crystal, system, method, remark, ⁹¹Zr nuclear quadrupole coupling constant (NQCC) [MHz], electric field gradient asymmetry parameter
baddeleyite (zirconia), "Mg dopant on a Zr site paired with a Cl dopant on an O site, charge -2, spin 1/2, on the O site with 3 Zr at a mean 2.09 Å, about C1 symmetry, nucleus: Zr with 7 O at 2.07 to 2.27 Å, 3.18 Å from the atom with the most spin", HSE06, not checked against measurements, -10.5, 0.74